{"compound": "Ag7Cu3 (110)", "space_group": "P4/mmm", "system": "slab thickness = 8.1 Å", "method": "r²SCAN+SOC", "work function [eV]": 4.23}
{"compound": "BaPtAuBiSb", "space_group": "P21/m", "system": "(100) surface, 9.8 Å film", "method": "r²SCAN", "work function [eV]": 3.70}
{"compound": "Ta2NbGa2", "space_group": "P4/mbm", "system": "(100) surface, 10.3 Å film", "method": "BEEF-vdW", "work function [eV]": 4.56}
{"compound": "Pt4Sn (001)", "space_group": "Imma", "system": "slab thickness = 22.0 Å", "method": "r²SCAN", "work function [eV]": 5.04}